Calculated properties

thermal ALD of Rh on Rh(100) using Rh(acac)(cod) and O₂, doses: 10 Pa for 2 s then 100 Pa for 10 s, with 5 s purges, acac: acetylacetonate, cod: 1,5-cyclooctadiene; a mean-field microkinetic model on r2SCAN+rVV10//rev-vdW-DF2 (worse than guessing on published processes) (remark: this model missed its lab check; the model has no sink for the precursor's carbon, so any that stays limits growth; saturation is unsure, as dense layers rebuild the surface; no growth of Rh, with solid RhO2 favoured; that may be false, as this functional puts deposition too far uphill); net Rh loading per cycle at T = 100 °C: 0.00 atoms/nm²